Computed values

tetragonal ordered Sc0.5In0.5N (P4/mmm, #123), (110) slab, slab thickness = 11.3 Å
functional: LDA
average distance from each atom to its closest neighbor: 2.214 Å
slab thickness d between the centres of the outermost atoms: 9.133 Å
closest atom–atom distance: 2.143 Å

rhombohedral ordered ZnSe0.5Te0.5 (R3m, #160), (11-20) slab, slab thickness = 4.1 Å
functional: PBEsol
average distance from each atom to its closest neighbor: 2.423 Å
slab thickness d between the centres of the outermost atoms: 2.777 Å
closest atom–atom distance: 2.369 Å

HfZrTi2O8 (Imm2), (010) surface, 10.1 Å film
functional: r2SCAN
average distance from each atom to its closest neighbor: 1.918 Å
slab thickness d between the centres of the outermost atoms: 9.320 Å
closest atom–atom distance: 1.756 Å

alpha-quartz SiO2 (P3_121, #152), (0001) slab, slab thickness = 12.9 Å
functional: PBE
average distance from each atom to its closest neighbor: 1.607 Å
slab thickness d between the centres of the outermost atoms: 12.13 Å
closest atom–atom distance: 1.527 Å

tetragonal TiTaRuCo (P4mm, #99), (110) slab, slab thickness = 6.4 Å
functional: PBEsol
average distance from each atom to its closest neighbor: 2.551 Å
slab thickness d between the centres of the outermost atoms: 4.404 Å
closest atom–atom distance: 2.415 Å

CuSn4, film with its surfaces parallel to the (110) planes, thickness ≈ 8 Å, Au substituted for the outermost Sn
functional: PBEsol
average distance from each atom to its closest neighbor: 2.567 Å
thickness between the outermost atoms: 5.548 Å
minimum distance d_min from a substitution site to any atom in the rest of the slab: 2.587 Å

orthorhombic ordered Mg0.5Zn0.5O (Ama2, #40), (100) slab, slab thickness = 11.5 Å
functional: PBE
average distance from each atom to its closest neighbor: 1.941 Å
slab thickness d between the centres of the outermost atoms: 9.920 Å
closest atom–atom distance: 1.899 Å

AuCuSn2, film with its surfaces parallel to the (10-10) planes, thickness ≈ 7 Å, In substituted for the outermost Sn
functional: PBEsol
average distance from each atom to its closest neighbor: 2.626 Å
thickness between the outermost atoms: 5.489 Å
minimum distance d_min from a substitution site to any atom in the rest of the slab: 2.621 Å

monoclinic CuP2 (P2_1/c, #14), (001) slab, slab thickness = 10.5 Å
functional: PBE
average distance from each atom to its closest neighbor: 2.226 Å
slab thickness d between the centres of the outermost atoms: 9.377 Å
closest atom–atom distance: 2.159 Å

GaAlP2 (P3m1), (11-20) surface, 7.8 Å film
functional: PBE
average distance from each atom to its closest neighbor: 2.339 Å
slab thickness d between the centres of the outermost atoms: 6.190 Å
closest atom–atom distance: 2.314 Å

ZnCl2 (I-42d), (110) surface, 7.8 Å film
functional: PBEsol
average distance from each atom to its closest neighbor: 2.200 Å
slab thickness d between the centres of the outermost atoms: 7.166 Å
closest atom–atom distance: 2.096 Å

hexagonal ordered WGe0.5Si0.5 (P-6m2, #187), (11-20) slab, slab thickness = 9.4 Å
functional: PBEsol
average distance from each atom to its closest neighbor: 2.497 Å
slab thickness d between the centres of the outermost atoms: 8.468 Å
closest atom–atom distance: 2.397 Å

γ-MoC, (11-20) slab, slab thickness = 7.2 Å
functional: PBEsol
average distance from each atom to its closest neighbor: 2.100 Å
slab thickness d between the centres of the outermost atoms: 5.597 Å
closest atom–atom distance: 2.018 Å

orthorhombic PdNiSi (Amm2, #38), (010) slab, slab thickness = 11.2 Å
functional: PBEsol
average distance from each atom to its closest neighbor: 2.319 Å
slab thickness d between the centres of the outermost atoms: 9.265 Å
closest atom–atom distance: 2.231 Å

Cd2ZnS2Se (Imm2), (010) surface, 6.2 Å film
functional: PBE
average distance from each atom to its closest neighbor: 2.463 Å
slab thickness d between the centres of the outermost atoms: 4.454 Å
closest atom–atom distance: 2.335 Å

HfZrC2 (R-3m), (11-20) surface, 4.9 Å film
functional: PBEsol
average distance from each atom to its closest neighbor: 2.254 Å
slab thickness d between the centres of the outermost atoms: 3.175 Å
closest atom–atom distance: 2.225 Å

tetragonal VRh2Sn (I4/mmm, #139), (100) slab, slab thickness = 4.0 Å
functional: PBEsol
average distance from each atom to its closest neighbor: 2.580 Å
slab thickness d between the centres of the outermost atoms: 3.070 Å
closest atom–atom distance: 2.514 Å

CoNiGe2 (Pmn21), (010) surface, 5.3 Å film
functional: PBEsol
average distance from each atom to its closest neighbor: 2.350 Å
slab thickness d between the centres of the outermost atoms: 4.520 Å
closest atom–atom distance: 2.337 Å

TaS2 (R-3m), sheet, 3 layers
functional: PBE+D3(BJ)
average distance from each atom to its closest neighbor: 2.467 Å
thickness between the outermost atoms: 14.99 Å
average spacing between adjacent layers: 5.950 Å

monoclinic In5GaSe5S (Cm, #8), 2D slab, 2 layers thick
functional: PBE+D3(BJ)
average distance from each atom to its closest neighbor: 2.580 Å
thickness between the outermost atoms: 13.77 Å
average spacing between adjacent layers: 8.268 Å

orthorhombic In2GaP2As (Imm2, #44), (100) slab, slab thickness = 8.2 Å
functional: PBEsol
average distance from each atom to its closest neighbor: 2.454 Å
slab thickness d between the centres of the outermost atoms: 6.705 Å
closest atom–atom distance: 2.333 Å

tetragonal TiSnO4 (I-4m2, #119), (100) slab, slab thickness = 3.9 Å
functional: PBE
average distance from each atom to its closest neighbor: 1.914 Å
slab thickness d between the centres of the outermost atoms: 3.074 Å
closest atom–atom distance: 1.782 Å

InLiO, film with its surfaces parallel to the (110) planes, thickness: approx. 9 Å, indexing: ordered cell, substitution: Au for outermost In
functional: PBE
average distance from each atom to its closest neighbor: 2.081 Å
thickness between the outermost atoms: 6.440 Å
minimum distance d_min from a substitution site to any atom in the rest of the slab: 2.264 Å

GaHg (P213), (001) surface, 5.7 Å film
functional: PBE
average distance from each atom to its closest neighbor: 2.830 Å
slab thickness d between the centres of the outermost atoms: 3.198 Å
closest atom–atom distance: 2.814 Å